Simulation summary

IrPTe in P2$_1$/c / DFT-PBEsol / lowest zone-center optical phonon frequency (negative if imaginary) 99.72 1/cm
Y$_5$As$_3$ in P6$_3$/mcm, Sc-for-Y substitution (ScY) (15-fold site), 1/20 substitution / hybrid DFT (HSE06) / electronic density of states near the Fermi level (within about 0.4 eV) 0.573 states/eV per atom
Nb8Fe in Fmmm, (001) surface, 13.6 Å film / HSEsol / electronic density of states near the Fermi level (within about 0.2 eV) 0.850 states/eV per atom
ordered Hf$_{0.25}$Zr$_{0.25}$Ti$_{0.5}$N in R$\bar{3}$m, neutral interstitial H atom (H$_\text{i}$), 32-atom cell, μ$_i$ = μ$_i$(pure element) / DFT (r2SCAN) / formation enthalpy 1.8 eV
Ti2Ge in P63/mmc / DFT (r2SCAN) / theoretical bandgap 0.0 eV
GdCuO$_3$ in R$\bar{3}$c / DFT-PBEsol / electronic density of states near the Fermi level (within about 0.4 eV) 0.275 states/eV per atom / spin polarization near the Fermi level -1.86 % / largest local spin magnetic moment μ$_{spin}$ 6.862 μB
Zn$_2$CdIn$_3$P$_3$Se$_3$ in Cm / PET-MAD-S 1.6 (machine-learned potential) / atomic volume 25 Å³ per atom
NpI$_3$ in Cmcm, two-dimensional structure, 1-layer-thick film / rVV10+SOC / total magnetic moment per atom 0.9 μ_B/atom
Ba$_3$MoO$_6$ in R$\bar{3}$, S-for-O substitution (SO) (site 1 of 2), 1/24 substitution / DFT (r2SCAN) / substitution energy E$_{sub}$ 2.4 eV
Sr$_2$PdGa$_3$ in P$\bar{6}$m2, neutral Pd self-interstitial (Pd$_\text{i}$), 24-atom simulation cell / DFT-PBEsol / electronic density of states near the Fermi level (within about 0.4 eV) 0.550 states/eV per atom
Cr$_2$Cu$_2$SbS$_6$ in C2/m / DFT (r2SCAN) / electron band mass 2.34 m₀
CuAlSTe in I2$_1$2$_1$2$_1$, As-for-S substitution (AsS), 1/8 substitution / PBEsol+D3(BJ) / theoretical maximum gap around the Fermi energy 0.694 eV / theoretical HOMO-LUMO energy gap ΔE$_{HL}$ 0.000 eV
SrRh$_2$ in P6$_3$/mmc / DFT-PBEsol / electronic density of states near the Fermi level (within about 0.4 eV) 1.017 states/eV per atom
Ti$_5$NbCo$_6$ in Immm / DFT (r2SCAN) / atomic volume 13 Å³ per atom
TaSi$_7$C$_8$ in Cm, neutral antisite Ta on the Si sublattice (TaSi) (site 7 of 7), 32-atom simulation cell / HSEsol / electronic density of states near the Fermi level (within about 0.4 eV) 0.173 states/eV per atom
Rb2Li2PbO4 in C2/m, (010) surface, 6.9 Å film / HISS / EA 2.6 eV